Task: estimate the r²SCAN+rVV10 result for a surface Cl atom (bonded to In of the adsorbate; 2.9 Å above the adsorbate-free surface's top heavy atom) beside reacted InMe3 (split into C2H6ClIn (with Cl from the slab, with no bond to the surface) and CH3 (on Si)) on Si(111):Cl with a single Cl on every topmost Si atom (adsorbed at a surface density of 0.87 × 10¹⁴ per cm²) (remark: other products may be lower).
Answer: bond length Cl-In (to the adsorbate) 2.40 Å